crystal & space group & system & experimental value & method & result \\
\hline
InTlBi2 & I-42d, no. 122 & - & - & r²SCAN & calculated band gap Eg 0.00 eV \\
FrAgCu2TeSe & C2/m, no. 12 & 2/2 SL & - & TASK & hole effective mass mh* harmonically averaged over directions 0.706 m₀ \\
Mg2CdZnO4 & R3m, no. 160 & - & - & LDA & calculated lowest direct bandgap 1.469 eV \\
γ-InSe & R3m & -3% uniaxial strain along [1-100] & unstrained InSe (rhombohedral, R3m): band gap 1.32 eV (indirect) & DD-RSH-CAM & calculated band gap Eg 1.69 eV \\